crystal & symmetry & method & least direct HSE06 gap's slope with the logarithm of the volume [eV] \\
\hline
rhombohedral Rb₂K₄CdP₂Te & #166 & HSE06 under pressure (with r2SCAN's cells and pressures) & -2.73 \\